When VCoGa₂ in Fm3̄m is calculated with r2SCAN+rVV10, the crystal density is 8.05 g/cm³, the decomposition energy (negative if stable) is 126 meV/atom, the cohesion energy is 4.19 eV atom⁻¹ and the DOS at the Fermi level is 0.39 per eV per atom.